We ran r²SCAN on Pd$_{2}$V$_{2}$O$_{7}$ (C2/c, #15) and found that its electron occupation of the 4d subshell per palladium atom is 8.4, its normalized first moment of the occupied Pd 4d projected density of states about the VBM is -1.79 eV, its electron occupation of the 3d subshell per vanadium atom is 3.0, its normalized first moment of the occupied V 3d projected density of states about the VBM is -4.22 eV, its electron occupation of the 2p subshell per oxygen atom is 4.8 and its normalized first moment of the occupied O 2p projected density of states about the VBM is -3.80 eV.
When CaBi2InO6 (R3) is calculated with r²SCAN, the electron occupation of the 6s subshell per bismuth atom is 1.6, the normalized first moment of the occupied Bi 6s projected density of states about the VBM is -8.92 eV, the electron occupation of the 6p subshell per bismuth atom is 1.3, the normalized first moment of the occupied Bi 6p projected density of states about the VBM is -4.30 eV, the electron occupation of the 5s subshell per indium atom is 0.6 and the normalized first moment of the occupied In 5s projected density of states about the VBM is -5.63 eV.
When Hf$_{9}$W$_{4}$Se (P6$_{3}$/mmc, #194) is calculated with r²SCAN, the electron occupation of the 5d subshell per hafnium atom is 3.0, the band center ε_5d − E$_{F}$ of occupied Hf states is -1.90 eV, the electron occupation of the 5d subshell per tungsten atom is 5.0, the band center ε_5d − E$_{F}$ of occupied W states is -2.33 eV, the electron occupation of the 4p subshell per selenium atom is 4.4 and the band center ε_4p − E$_{F}$ of occupied Se states is -5.99 eV.
We ran r2SCAN+rVV10 on C7H5BrClNO2 (P1) and found that its electron occupation of the 2p subshell per carbon atom is 2.6, its normalized first moment of the occupied C 2p projected density of states about the VBM is -5.03 eV, its electron occupation of the 1s subshell per hydrogen atom is 0.7, its normalized first moment of the occupied H 1s projected density of states about the VBM is -5.17 eV, its electron occupation of the 2p subshell per oxygen atom is 4.3 and its normalized first moment of the occupied O 2p projected density of states about the VBM is -3.59 eV.
When SiTe$_{2}$ (P2$_{1}$/c, #14) is calculated with r2SCAN+rVV10, the electron occupation of the 3p subshell per silicon atom is 2.5, the electron occupation of the 5s subshell per tellurium atom is 1.8, the normalized first moment of the occupied Te 5s projected density of states about the VBM is -10.85 eV, the electron occupation of the 5p subshell per tellurium atom is 4.2 and the normalized first moment of the occupied Te 5p projected density of states about the VBM is -2.49 eV.
We ran r2SCAN+rVV10 on C$_{13}$H$_{20}$Cl$_{2}$N$_{2}$Ru (Cc, #9) and found that its electron occupation of the 2p subshell per carbon atom is 2.9, its normalized first moment of the occupied C 2p projected density of states about the VBM is -5.25 eV, its electron occupation of the 3p subshell per chlorine atom is 5.5 and its normalized first moment of the occupied Cl 3p projected density of states about the VBM is -2.25 eV.
When Pb$_{3}$FeF$_{9}$·H$_{2}$O (P$\bar{1}$, #2) is calculated with r2SCAN+U, the electron occupation of the 6s subshell per lead atom is 1.9, the normalized first moment of the occupied Pb 6s projected density of states about the VBM is -4.46 eV, the electron occupation of the 6p subshell per lead atom is 0.7, the normalized first moment of the occupied Pb 6p projected density of states about the VBM is -3.44 eV, the electron occupation of the 3d subshell per iron atom is 5.5 and the normalized first moment of the occupied Fe 3d projected density of states about the VBM is -5.80 eV.
We ran r²SCAN on Ra3Mo2O6N2 (R-3m) and found that its electron occupation of the 4d subshell per molybdenum atom is 3.7, its normalized first moment of the occupied Mo 4d projected density of states about the VBM is -3.62 eV, its electron occupation of the 2p subshell per oxygen atom is 5.0, its normalized first moment of the occupied O 2p projected density of states about the VBM is -2.64 eV, its electron occupation of the 2p subshell per nitrogen atom is 4.0 and its normalized first moment of the occupied N 2p projected density of states about the VBM is -0.96 eV.
We ran r²SCAN on La$_{2}$CoGe$_{3}$ (P6/mmm, #191) and found that its electron occupation of the 5d subshell per lanthanum atom is 2.1, its band center ε_5d − E$_{F}$ of occupied La states is -2.35 eV, its electron occupation of the 4f subshell per lanthanum atom is 0.2, its band center ε_4f − E$_{F}$ of occupied La states is -1.62 eV, its electron occupation of the 3d subshell per cobalt atom is 7.9 and its band center ε_3d − E$_{F}$ of occupied Co states is -1.85 eV.
We ran r²SCAN on CuAg$_{14}$Ge (Amm2, #38) and found that its electron occupation of the 3d subshell per copper atom is 9.8, its band center ε_3d − E$_{F}$ of occupied Cu states is -2.46 eV, its electron occupation of the 4d subshell per silver atom is 9.9, its band center ε_4d − E$_{F}$ of occupied Ag states is -4.85 eV, its electron occupation of the 4s subshell per germanium atom is 1.7 and its band center ε_4s − E$_{F}$ of occupied Ge states is -8.34 eV.
We ran r2SCAN+U on Tl$_{2}$NiAsF$_{6}$ (P$\bar{1}$, #2) and found that its electron occupation of the 6s subshell per thallium atom is 1.8, its normalized first moment of the occupied Tl 6s projected density of states about the VBM is -3.49 eV, its electron occupation of the 6p subshell per thallium atom is 0.5, its normalized first moment of the occupied Tl 6p projected density of states about the VBM is -4.26 eV, its electron occupation of the 3d subshell per nickel atom is 8.1 and its normalized first moment of the occupied Ni 3d projected density of states about the VBM is -3.32 eV.
When Sn$_{6}$P$_{2}$TeSe$_{3}$ (C2/m, #12) is calculated with r2SCAN+rVV10, the electron occupation of the 5s subshell per tin atom is 1.8, the band center ε_5s − E$_{F}$ of occupied Sn states is -6.18 eV, the electron occupation of the 5p subshell per tin atom is 1.9, the electron occupation of the 3p subshell per phosphorus atom is 3.7, the band center ε_3p − E$_{F}$ of occupied P states is -3.23 eV and the electron occupation of the 5s subshell per tellurium atom is 1.7.
We ran r2SCAN+U+rVV10 on FeVCl6 (C2/c) and found that its electron occupation of the 3d subshell per iron atom is 5.8, its normalized first moment of the occupied Fe 3d projected density of states about the VBM is -6.43 eV, its electron occupation of the 3d subshell per vanadium atom is 3.4, its normalized first moment of the occupied V 3d projected density of states about the VBM is -1.86 eV, its electron occupation of the 3p subshell per chlorine atom is 5.5 and its normalized first moment of the occupied Cl 3p projected density of states about the VBM is -2.54 eV.
We ran r²SCAN on Pa$_{3}$Cu$_{2}$Si$_{4}$ (C2/m, #12) and found that its electron occupation of the 6d subshell per protactinium atom is 3.3, its band center ε_6d − E$_{F}$ of occupied Pa states is -2.87 eV, its electron occupation of the 5f subshell per protactinium atom is 1.6, its band center ε_5f − E$_{F}$ of occupied Pa states is -1.03 eV, its electron occupation of the 3d subshell per copper atom is 9.6 and its band center ε_3d − E$_{F}$ of occupied Cu states is -4.19 eV.
We ran r2SCAN+rVV10 on Mg2In2Te5 (P-3m1) and found that its electron occupation of the 5s subshell per indium atom is 1.1, its normalized first moment of the occupied In 5s projected density of states about the VBM is -6.25 eV, its electron occupation of the 5p subshell per indium atom is 1.7, its electron occupation of the 5s subshell per tellurium atom is 1.8, its normalized first moment of the occupied Te 5s projected density of states about the VBM is -10.75 eV and its electron occupation of the 5p subshell per tellurium atom is 4.7.
When Zr5AgBi3 (P63/mcm) is calculated with r²SCAN, the electron occupation of the 6p subshell per bismuth atom is 3.5 and the band center ε_6p − E$_{F}$ of occupied Bi states is -3.61 eV.
We ran r2SCAN+rVV10 on Ba8Bi3AsBr4 (R-3m) and found that its electron occupation of the 4s subshell per arsenic atom is 1.8, its normalized first moment of the occupied As 4s projected density of states about the VBM is -8.69 eV, its electron occupation of the 4p subshell per arsenic atom is 5.0, its normalized first moment of the occupied As 4p projected density of states about the VBM is -0.75 eV, its electron occupation of the 4p subshell per bromine atom is 5.8 and its normalized first moment of the occupied Br 4p projected density of states about the VBM is -4.54 eV.
When SrRhTeO$_{6}$ (P312, #149) is calculated with r²SCAN, the electron occupation of the 2p subshell per oxygen atom is 5.0 and the normalized first moment of the occupied O 2p projected density of states about the VBM is -3.51 eV.
When Sm$_{2}$UN$_{4}$ (Pbam, #55) is calculated with r²SCAN, the electron occupation of the 5d subshell per samarium atom is 1.5, the normalized first moment of the occupied Sm 5d projected density of states about the VBM is -2.44 eV, the electron occupation of the 6d subshell per uranium atom is 1.9, the normalized first moment of the occupied U 6d projected density of states about the VBM is -3.01 eV, the electron occupation of the 5f subshell per uranium atom is 2.7 and the normalized first moment of the occupied U 5f projected density of states about the VBM is -1.48 eV.
We ran r²SCAN on Li$_{2}$CeAs$_{2}$ (P$\bar{3}$m1, #164) and found that its electron occupation of the 5d subshell per cerium atom is 2.3, its electron occupation of the 4f subshell per cerium atom is 1.0, its normalized first moment of the occupied Ce 4f projected density of states about the VBM is -0.45 eV, its electron occupation of the 4s subshell per arsenic atom is 1.6, its normalized first moment of the occupied As 4s projected density of states about the VBM is -9.32 eV and its electron occupation of the 4p subshell per arsenic atom is 4.0.
When BaPd$_{2}$SnP (P4/nmm, #129) is calculated with r²SCAN, the electron occupation of the 5p subshell per tin atom is 2.8, the band center ε_5p − E$_{F}$ of occupied Sn states is -2.96 eV, the electron occupation of the 3p subshell per phosphorus atom is 4.0 and the band center ε_3p − E$_{F}$ of occupied P states is -3.42 eV.
When Bi$_{6}$SnO$_{12}$ (R$\bar{3}$, #148) is calculated with r²SCAN, the electron occupation of the 5p subshell per tin atom is 0.9, the band center ε_5p − E$_{F}$ of occupied Sn states is -4.23 eV, the electron occupation of the 2p subshell per oxygen atom is 5.0 and the band center ε_2p − E$_{F}$ of occupied O states is -2.72 eV.
We ran r²SCAN on Sc$_{4}$Ru$_{2}$PdSn (R$\bar{3}$m, #166) and found that its electron occupation of the 3d subshell per scandium atom is 1.8, its band center ε_3d − E$_{F}$ of occupied Sc states is -2.28 eV, its electron occupation of the 4d subshell per ruthenium atom is 7.5, its band center ε_4d − E$_{F}$ of occupied Ru states is -2.09 eV, its electron occupation of the 4d subshell per palladium atom is 9.2 and its band center ε_4d − E$_{F}$ of occupied Pd states is -3.94 eV.
We ran r²SCAN on Lu(TeO$_{3}$)Br (Pnma, #62) and found that its electron occupation of the 5d subshell per lutetium atom is 1.2, its normalized first moment of the occupied Lu 5d projected density of states about the VBM is -2.68 eV, its electron occupation of the 4f subshell per lutetium atom is 14, its normalized first moment of the occupied Lu 4f projected density of states about the VBM is -2.11 eV, its electron occupation of the 5s subshell per tellurium atom is 1.3 and its normalized first moment of the occupied Te 5s projected density of states about the VBM is -7.89 eV.